Compound, Symmetry, Method, D(E) averaged from about 0.4 eV below to about 0.4 eV above E_F [states/eV per atom]
ScNi8P2, #12, r²SCAN+rVV10, 0.779